DFT results

Mo diffusion along the [1-100] symmetric tilt boundary with a (11-22) boundary plane in hcp Ru | RPBE (remark: the same calculation in r2SCAN missed its lab check) | substitutional Mo energy relative to the most stable Mo site there: 0.00 eV | relative stability of the Mo_Ru–V_Ru pair (energy above the most stable Mo state there): 2.10 eV
Mo diffusion along the coincidence interface of Ru(0001) with N-terminated TiN(111), matched at 16:13 surface cells, rotated by 13.9°, TiN strained by 0.3% and 0.3% | RPBE (remark: the same calculation in r2SCAN missed its lab check; an idealized interface) | substitutional Mo energy relative to the most stable Mo site there: 0.00 eV | relative stability of the Mo_Ru–V_Ru pair (energy above the most stable Mo state there): 0.69 eV